Calculations on Al$_{2}$Ga$_{4}$P$_{3}$Sb$_{3}$ in P-4m2, No. 115 (uniaxially strained by +2.4% along [110]) with DFT-PBE (remark: doubtful: the gap is so narrow that the bands may be inverted) yield a hole effective mass m$_{h}$* harmonically averaged over directions of 0.080 m₀.
Calculations on strontium aluminum tantalate in P4/mmm, No. 123 ((110) biaxial strain, ε = +0.75%) with DFT-PBEsol (remark: doubtful) yield a hole effective mass m$_{h}$* harmonically averaged over directions of 1.234 m₀.
With DFT (LDA), we obtain for GaBN2 in R3m (at 10 GPa) a hole effective mass m$_{h}$* harmonically averaged over directions of 0.620 m₀.
With PBE+U, we obtain for GeSiO4 in F-43m (remark: doubtful) a hole effective mass m$_{h}$* harmonically averaged over directions of 1.721 m₀.
With DFT-PBE, we obtain for SnGeSiS6 in Cc (-3% biaxial strain in the (001) plane) (remark: doubtful) a hole effective mass m$_{h}$* harmonically averaged over directions of 1.131 m₀.
With DFT-PBE, we obtain for In2YAlN4 in Pm a hole effective mass m$_{h}$* harmonically averaged over directions of 1.605 m₀.
Calculations on carbon in Fd-3m, No. 227 ((001) biaxial strain, ε = -1%) with PBEsol+D3 yield a hole effective mass m$_{h}$* harmonically averaged over directions of 0.341 m₀. Measurements on unstrained C (diamond, Fd-3m) find a hole mass of 0.75 m_e (Hall effective mass).
Calculations on Al$_{3}$ScO$_{6}$ in R3, No. 146 with DFT (LDA) (remark: doubtful) yield a hole effective mass m$_{h}$* harmonically averaged over directions of 1.075 m₀.
With DFT-r2SCAN, we obtain for NbCuO$_{3}$ in R-3, No. 148 (remark: doubtful) a hole effective mass m$_{h}$* harmonically averaged over directions of 4.706 m₀.
Calculations on Ti$_{2}$CaPbO$_{6}$ in I-42m, No. 121 with PW91 (remark: doubtful) yield a hole effective mass m$_{h}$* harmonically averaged over directions of 0.995 m₀.
With DFT-PBE, we obtain for a sheet of MoWS4 (+1.5% uniaxial strain in its plane, at right angles to a shortest lattice vector) a hole effective mass m$_{h}$* harmonically averaged over directions of 2.619 m₀, a strain energy per atom of 2.430 meV/atom and a uniaxial stress (tension positive) of 1.877 N/m.
With DFT (LDA), we obtain for GaAlPSb in P3m1 (remark: doubtful: the gap is so narrow that the bands may be inverted) a hole effective mass m$_{h}$* harmonically averaged over directions of 0.164 m₀.
With DFT-r2SCAN, we obtain for In$_{3}$P$_{2}$As in I-4m2, No. 119 a hole effective mass m$_{h}$* harmonically averaged over directions of 0.120 m₀.
With PW91, we obtain for Cs2Pb2Cl5Br in Cmmm a hole effective mass m$_{h}$* harmonically averaged over directions of 0.205 m₀.
Calculations on monoclinic zirconia ((001) biaxial strain, ε = +3%) with BLYP (remark: doubtful) yield a hole effective mass m$_{h}$* harmonically averaged over directions of 2.622 m₀.
With DFT-PBE, we obtain for ordered Hf$_{0.5}$Zr$_{0.25}$Ti$_{0.25}$O$_{2}$ in C222, No. 21 ((001) biaxial strain, ε = +1.2%) (remark: doubtful) a hole effective mass m$_{h}$* harmonically averaged over directions of 2.050 m₀.
With optB88-vdW, we obtain for cesium bromide in Pm-3m, No. 221 (keeping the CsI lattice) a hole effective mass m$_{h}$* harmonically averaged over directions of 1.645 m₀.
With WC, we obtain for cadmium metagermanate in R-3c, No. 167 ((0001) biaxial strain, ε = +2%) a hole effective mass m$_{h}$* harmonically averaged over directions of 2.070 m₀.
Calculations on 3C-silicon carbide in F-43m, No. 216 (uniaxially strained by +1.2% along [001]) with GFN1-xTB (tight binding) (remark: doubtful) yield a hole effective mass m$_{h}$* harmonically averaged over directions of 0.725 m₀. Measurements on unstrained SiC (3C, F-43m) find a hole mass of 0.45 m_e.
With DFT-PBE, we obtain for BaPbCrNbO6 in F-43m (remark: doubtful) a hole effective mass m$_{h}$* harmonically averaged over directions of 2.635 m₀.
Calculations on MoLaMgRbO$_{6}$ in F-43m, No. 216 with revTPSS (remark: doubtful) yield a hole effective mass m$_{h}$* harmonically averaged over directions of 1.591 m₀.
With DFT-r2SCAN, we obtain for B2AlAsSb2 in P3m1 a hole effective mass m$_{h}$* harmonically averaged over directions of 0.224 m₀, a shear modulus (VRH average) of 67.31 GPa, a Hill-averaged Young's modulus of 161.6 GPa, a C11 of 188.9 GPa and a C12 of 40.84 GPa.
Calculations on ordered Ga$_{0.875}$Al$_{0.125}$N in Cm, No. 8 (uniaxially strained by -0.5% along [010]) with DFT (LDA) yield a hole effective mass m$_{h}$* harmonically averaged over directions of 0.459 m₀.
With DFT-PBEsol, we obtain for Zn$_{3}$SeTe$_{2}$ in I-4m2, No. 119 (uniaxially strained by -1.2% along [001]) a hole effective mass m$_{h}$* harmonically averaged over directions of 0.187 m₀, a strain energy per atom of 0.502 meV/atom and an applied uniaxial stress (σ > 0 for tension) of -0.508 GPa.